Computed values

Task: estimate the PBEsol ΔSCF on r2SCAN+rVV10 geometries result for a surface In atom (bonded to 5 O; 1.5 Å below the adsorbate-free surface's top heavy atom) beside reacted Hf(NEtMe)4 (turned into C12H33HfN4 (with H from the slab, on O)) on (111) facet of In2O3 in the bixbyite structure, hydroxylated to 3.4 bridging OH per nm² (adsorbate coverage of 0.56 per nm²) (remark: its lab check passed, but had no case like this; other products may be lower; less sure, as electrons probably drifted into a level that the hole pulls down).
Answer: ΔEB(In 3d5/2) relative to the substrate line 0.39 eV